DFT results

Q: What does DFT-PBEsol give for Sr3Ag2 (R-3, No. 148) (DFT-r2SCAN optimised crystal structure)?
A: The ballistic conductance per area (across the (0001) plane) is 0.263 ×10¹⁵ S/m², the ballistic conductance per area (across the (10-10) plane) is 0.214 ×10¹⁵ S/m², the ballistic conductance per area (across the (11-20) plane) is 0.216 ×10¹⁵ S/m² and the ballistic conductance per area (across the (10-11) plane) is 0.228 ×10¹⁵ S/m².

Q: What does DFT-PBEsol give for Pca2₁ Hf0.5Zr0.5O2 with 3.12% Mg on cation sites, compensated by vacancies on 1.56% of O sites ((111) film, biaxial strain ε = -1%, one Zr16Hf15MgO63 quasirandom cell, lowest-lying unconstrained +P to −P path found, 32 f.u.) (remark: not checked against measurements)?
A: The switching barrier is 26.1 meV per formula unit.